DFT results

Task: estimate the r2SCAN+rVV10 result for the reaction HfCl4 → HfCl3* + Cl* (dissociative adsorption) on adsorbate-free Ir(111) (lateral cell area of 1.02 nm²) (remark: the saddle may be that of another motion).
Answer: net Bader charge of the reacting Ir atom at the saddle point 0.05 e, net Bader charge of the reacting Hf atom at the saddle point 2.18 e and net Bader charge of the reacting Cl atom at the saddle point -0.39 e